{"formula": "cubic CoVSi", "sg": "F-43m", "xc": "DFT (PBEsol)", "Voigt–Reuss–Hill shear modulus [GPa]": 112.4, "E_Hill [GPa]": 285.9, "elastic stiffness c11 [GPa]": 348.2, "elastic stiffness c12 [GPa]": 139.8, "elastic stiffness c44 [GPa]": 118.2}
{"formula": "monoclinic ordered YSc1.5In0.5N3", "sg": "Cm", "xc": "MACE-MPA-0+D3(BJ) (machine-learned potential)", "enthalpy of formation [eV per atom]": -1.63}